Calculated properties

DFT-r2SCAN gives strontium scandium sulfide (SrSc2S4) (Pnma, #62) a formation energy of -2.31 eV atom⁻¹. DFT-r2SCAN gives lanthanum tin oxide (La4Sn2O) (I4/mmm, #139) a formation energy of -1.49 eV atom⁻¹.